DFT results

Crystal; Space group; System; Functional; Remark; Result; experimental value
NbTiCN; R3m; (11-20) slab, slab thickness = 6.1 Å; GGA-PBE; doubtful: it includes the strain energy of another functional's geometry; surface energy per unit area 2.9 J m⁻²; -
Pd2SrAs2; I4/mmm; (1 0 0) slab, slab thickness = 6.5 Å; r²SCAN; doubtful: it includes the strain energy of another functional's geometry; surface energy per unit area 0.9 J m⁻²; -
NiFeLi2O4; I-4m2; -; LDA; -; formation energy -1.7 eV/atom; -
VHfO4; P21; (0 0 1) slab, slab thickness = 9.9 Å; GGA-PBEsol; -; vacuum work function 2.8 eV; -
WCd3N4; Pmn21; -; r²SCAN; -; volume 15 Å³/atom; -
rhombohedral BiI3; -; 2D form, 2L; LDA; -; electron affinity χ 4.4 eV; -
BiGaSr3Ba3O2; P-4m2; neutral Ba vacancy defect (14-fold site), periodic cell with 30 atoms; GGA-PBE; -; "mean outward NN displacement Δr around the defect 0.067 Å; largest displacement of a host atom 0.611 Å"; -
t-ZrO2; -; (1 0 0) slab, slab thickness = 10.8 Å; MACE-MPA-0+D3(BJ) (machine-learned potential); -; surface energy per unit area 1.3 J m⁻²; ZrO2 (tetragonal, P42/nmc): mean surface energy 0.9 J/m² (nanostructure, surface enthalpy, nanocrystalline samples, area from XRD crystallite size, oxide melt solution calorimetry)
Ni2CoRuSi8; P4/mmm; Au-on-Ni substitution, 1/4 substitution; GGA-PBE; -; "c 5.467 Å; mean dopant-site bond length (CN = 8) 2.554 Å; volumetric strain based on volume per atom 3.832 %"; -
ordered Ge0.25Si0.75O2; Cmmm; neutral He interstitial, 24-atom host supercell, chemical potentials taken from the elemental phases; MACE-MPA-0 (machine-learned potential); -; defect formation energy 0.9 eV; -
ReMo; R-3m; -; GGA-PBE; -; "DOS near EF (about ±0.2 eV) 0.912 states/eV per atom; mean Fermi speed 6.336 10⁵ m/s"; -
SnHfO3; R-3; sheet, 1 layer; LDA; -; directionally averaged hole effective mass (harmonic mean) 1.536 m₀; -
NiSi; Pmmn; (1 0 0) slab, slab thickness = 13.3 Å; optB88-vdW; -; DOS near EF (about ±0.2 eV) 0.309 states/eV per atom; -
t-Te; -; (0001) slab, slab thickness = 6.0 Å; PBEsol+D3(BJ); -; electron affinity χ 5.0 eV; Te (hexagonal, P3121): electron affinity 4.44 eV
ordered PtGe0.25Si0.75; Pm; Al-on-Si substitution (site 2 of 3), 1/12 substitution; GGA-PBEsol; -; DOS near EF (about ±0.4 eV) 0.247 states/eV per atom; -
D023 Al3Zr; -; (1 0 0) slab, slab thickness = 4.0 Å; GGA-PBEsol; -; DOS near EF (about ±0.2 eV) 0.666 states/eV per atom; -
Al3N2P; Imm2; (1 0 0) slab, slab thickness = 10.0 Å; LAK; doubtful: it includes the strain energy of another functional's geometry; surface energy per unit area 1.2 J m⁻²; -
Al5GaN6; Cm; C-on-N substitution (site 1 of 6), 5.56% C doping; LDA; -; "calculated max. energy gap near EF 2.970 eV; calculated HOMO-LUMO gap 0.000 eV"; -
Pa2SO3; Pn-3m; -; LDA; -; calculated E_gap 0.0 eV; -
ScLaH4; R-3m; (11-20) slab, slab thickness = 3.7 Å; GGA-PBE; -; surface energy per unit area 0.8 J m⁻²; -
NbSe2; P63/mmc; 2D form, 3L; PBE+D3(BJ); -; cleaving energy 0.7 J m⁻²; -
MoTiS2Te2; P3m1; -; rev-vdW-DF2; -; "unit-cell parameter a 3.430 Å; c 13.05 Å"; -
ScNbC2; R-3m; (11-20) surface, 9.6 Å film; rev-vdW-DF2; -; vacuum work function 3.7 eV; -
Al2In3P3As2; Cm; (0 1 0) slab, slab thickness = 8.2 Å; HSE06@PBE; -; calculated min. direct gap 2.125 eV; -
Mg2H2O3; P-3m1; 2D form, number of layers: 1; LDA; -; ionization potential 3.9 eV; -
matlockite-type BaHCl; -; neutral H self-interstitial, 24-atom host supercell, chemical potentials taken from the elemental phases; GGA-PBE; doubtful: it includes the strain energy of another functional's geometry; defect formation energy 1.9 eV; -
Al3B5N8; Cm; -; HSE; -; "calculated max. energy gap near EF 4.651 eV; calculated HOMO-LUMO gap 4.651 eV"; -
NiPdGeSi; P21/m; (0 1 0) slab, slab thickness = 6.9 Å; LDA; -; DOS near EF (about ±0.2 eV) 0.464 states/eV per atom; -
ordered Hf0.5Zr0.5C; R-3m; (10-10) slab, slab thickness = 3.8 Å; GGA-PBEsol; -; surface energy per unit area 3.0 J m⁻²; -
Ag3AsS4; P-43m; Si-on-As substitution, 1/4 substitution; PET-MAD-S 1.6 (machine-learned potential); -; substitutional energy -2.1 eV; -
Pd3P2S8; P-3m1; In-on-Pd substitution, 16.7% In doping; PBE+D3(BJ); -; "unit-cell parameter a 6.756 Å; c 7.381 Å; mean dopant-site bond length (CN = 4) 2.779 Å; volumetric strain based on volume per atom 1.657 %"; -
ZrTiCN; P4/mmm; (1 1 0) slab, slab thickness = 4.5 Å; r²SCAN; -; vacuum work function 2.7 eV; -